DFT results

When the reaction Al(CH3COO)* + CH3COOH(g) → Al(CH3COO)2* + H* (on O) at a top Al atom (originally bonded to 3 O) on bare α-Al2O3(0001) (1.37 nm² cell) is calculated with rev-vdW-DF2//r2SCAN+rVV10 (remark: not checked against measurements), the reaction energy of the ligand's uptake is -3.34 eV. When the reaction Zr(hfac)3* + F* + Hhfac(g) → Zr(hfac)4* + HF(g) at a top Zr atom (originally bonded to 6 F) on β-ZrF4(-111) (1.80 nm² cell) is calculated with ωB97M-V//r2SCAN+rVV10 (remark: not checked against measurements; a state may be metastable; crowded by its periodic images), the reaction energy of the ligand's uptake is 1.09 eV. We ran RPBE//r2SCAN+rVV10 on the reaction HfH* + F* + SiH4(g) → HfH2* + SiH3F(g) at a top Hf atom (originally bonded to 5 F and 1 O) on a-HfO2 with an areal fluorine density of 6.7×10¹⁴ cm⁻² (simulation cell with a 1.19 nm² cross-section parallel to the surface) (remark: not checked against measurements; one patch of a glass that a learned potential made; the surface is metastable, as it has a lower form) and found that its reaction energy of the ligand's uptake is 0.78 eV. We ran RPBE//r2SCAN+rVV10 on the reaction AlI* + F* + SiI4(g) → AlI2* + SiFI3(g) at a top Al atom (originally bonded to 5 F) on amorphous AlF3 (a-AlF3) (simulation cell with a 1.39 nm² cross-section parallel to the surface) (remark: not checked against measurements; one site of one small amorphous model) and found that its reaction energy of the ligand's uptake is 0.25 eV. When the reaction Hf(acnac)* + Hacnac(g) → Hf(acnac)2* + H* (on O) (acnac = 4-iminopent-2-en-2-olate) at a top Hf atom (originally bonded to 6 O) on bare monoclinic HfO2(-111) (1.31 nm² cell) is calculated with rev-vdW-DF2//r2SCAN+rVV10 (remark: not checked against measurements; a state may be metastable), the reaction energy of the ligand's uptake is -1.34 eV. When the reaction Hf(acac)* + F* + Sn(acac)2(g) → Hf(acac)2* + SnF(acac)(g) at the added Hf atom (originally bonded to 6 F) on HfF4(100) with one added HfF4 unit (1.52 nm² cell) is calculated with rev-vdW-DF2//r2SCAN+rVV10 (remark: not checked against measurements), the reaction energy of the ligand's uptake is -0.65 eV. We ran rev-vdW-DF2//r2SCAN+rVV10 on the reaction Ga* + F* + Sn(acac)2(g) → Ga(acac)* + SnF(acac)(g) at the added Ga atom (originally bonded to 6 F) on GaF3(01-12) with an extra GaF3 formula unit (simulation cell with a 2.01 nm² cross-section parallel to the surface) (remark: not checked against measurements) and found that its reaction energy of the ligand's uptake is -0.95 eV. We ran ωB97M-V//r2SCAN+rVV10 on the reaction Ga* + F* + H2(g) → GaH* + HF(g) at a top Ga atom (originally bonded to 3 F and 2 O) on fluorinated beta-Ga2O3(010), 11.6 F/nm² (simulation cell with a 1.37 nm² cross-section parallel to the surface) (remark: not checked against measurements; a state may be metastable; the surface is metastable, as it has a lower form) and found that its reaction energy of the ligand's uptake is 0.82 eV. We ran r2SCAN+rVV10 on the reaction Co* + TMEDA(g) → Co(TMEDA)* (TMEDA = tetramethylethylenediamine) at a top Co atom (originally bonded to 5 Cl) on (10-14)-oriented CoCl2 surface (simulation cell with a 1.49 nm² cross-section parallel to the surface) (remark: not checked against measurements) and found that its reaction energy of the ligand's uptake is -1.66 eV. When the reaction Hf(acac)3* + F* + Sn(acac)2(g) → Hf(acac)4* + SnF(acac)(g) at a top Hf atom (originally bonded to 6 F) on amorphous HfF4 (a-HfF4) (simulation cell with a 1.39 nm² cross-section parallel to the surface) is calculated with r2SCAN+rVV10 (remark: not checked against measurements; a state may be metastable; crowded by its periodic images; includes a rearrangement of the surface; one site of one small amorphous model), the reaction energy of the ligand's uptake is 0.54 eV. We ran ωB97M-V//r2SCAN+rVV10 on the reaction Zn* + F* + HI(g) → ZnI* + HF(g) at a top Zn atom (originally bonded to 4 F and 1 O) on fluorinated wurtzite ZnO (10-10) surface with an F coverage of 11.9 nm⁻² (simulation cell with a 1.34 nm² cross-section parallel to the surface) (remark: not checked against measurements; the surface is metastable, as it has a lower form) and found that its reaction energy of the ligand's uptake is -0.87 eV. When the reaction Mg* + PEt3(g) → Mg(PEt3)* at a top Mg atom (originally bonded to 5 Cl) on (10-14)-oriented MgCl2 surface (simulation cell with a 1.56 nm² cross-section parallel to the surface) is calculated with ωB97M-V//r2SCAN+rVV10 (remark: not checked against measurements), the reaction energy of the ligand's uptake is -1.34 eV. We ran r2SCAN+rVV10 on the reaction Ti(OCH3)3* + CH3OH(g) → Ti(OCH3)4* + H* (on O) at a top Ti atom (originally bonded to 5 O) on clean anatase TiO2 (101) slab (simulation cell with a 1.55 nm² cross-section parallel to the surface) (remark: not checked against measurements; a state may be metastable) and found that its reaction energy of the ligand's uptake is -0.65 eV. When the reaction In* + F* + SiCl4(g) → InCl* + SiFCl3(g) at a top In atom (originally bonded to 6 F) on (01-12)-oriented InF3 surface (simulation cell with a 1.17 nm² cross-section parallel to the surface) is calculated with rev-vdW-DF2//r2SCAN+rVV10 (remark: not checked against measurements), the reaction energy of the ligand's uptake is -0.83 eV. We ran RPBE//r2SCAN+rVV10 on the reaction Mg(NH3)* + NH3(g) → Mg(NH3)2* at a top Mg atom (originally bonded to 5 F) on (110)-oriented MgF2 surface (simulation cell with a 1.58 nm² cross-section parallel to the surface) (remark: not checked against measurements; a state may be metastable) and found that its reaction energy of the ligand's uptake is 0.21 eV.